DFT results

With r²SCAN on HSE06 geometries, we obtain for Fe on Ga's site next to a vacancy of N in wurtzite GaN (P63mc) (charge +2, spin 2, about Cs symmetry, nucleus: Ga with 3 N at 1.87 to 1.88 Å, 3.66 Å from the atom with the most spin) a quadrupole coupling eQVzz/h of ⁶⁹Ga of 99.9 MHz and a net spin on the atom (in its Voronoi cell) of -0.047 electrons.